First-principles data

We ran LAK on Li$_2$Ni$_{12}$P$_7$ (P$\bar{6}$) (r2SCAN structure) and found that its average carrier speed at the Fermi level is 2.84 ×10⁵ m/s.